First-principles data

## AgGaCl3Br (P1, No. 1)
r2SCAN results
remark: doubtful: two programs disagree under PBEsol
harmonic mean of the directional hole effective masses: 3.062 m_0

## CsRb2Na3Bi2 (R-3m, No. 166)
r2SCAN results
remark: doubtful
harmonic mean of the directional hole effective masses: 1.003 m_0